When an F atom (in C4F4; bonded to C; F-C 1.30 Å) of reacted hexafluorobutadiene (split into C4F4 (on Hf and O) and 2 × F (on Hf)) on clean (001)-oriented monoclinic HfO$_2$ surface (coverage 0.95 per nm²) is calculated with PBEsol ΔSCF on r2SCAN+rVV10 geometries (remark: its lab check passed, but had no case like this; the surface is metastable, as it has a lower form; other products may be lower), the F 1s BE (vs. E$_{vac}$ of the adsorbate-free surface, one-point calibration to experiment) is 693.94 eV.

We ran PBEsol ΔSCF on r2SCAN+rVV10 geometries on an F atom (bonded to B, and to Al of the surface; one of 2 alike) of intact adsorbed BF3 on clean AlN(10-10) (coverage 1.08 per nm²) (remark: its lab check passed, but had no case like this; at best metastable, as a reacted form is lower; a bond of the surface opens) and found that its F 1s BE (vs. E$_{vac}$ of the adsorbate-free surface, one-point calibration to experiment) is 692.00 eV.

We ran r2SCAN ΔSCF on r2SCAN+rVV10 geometries on an F atom (in F5W; bonded to W; one of 5 alike) of reacted WF6 (split into F5W (on N) and F (on Si)) on amorphous Si$_3$N$_4$ terminated with 4.3 F and 4.3 NH per nm² (coverage 0.86 per nm²) (remark: its lab check passed, but had no case like this; one small patch, and a learned potential made the glass; the surface is metastable, as it has a lower form; other products may be lower; less sure, as electrons probably drifted into a level that the hole pulls down) and found that its F 1s BE (vs. E$_{vac}$ of the adsorbate-free surface, one-point calibration to experiment) is 690.70 eV.